At the r2SCAN+D3(BJ) level, TiMoCu [P4/nmm] shows an energy of formation of -0.2 eV/atom.
According to PET-OMat-S (machine-learned potential), Y3Cu4Si2 [C2/m] has an energy of formation of -0.5 eV/atom.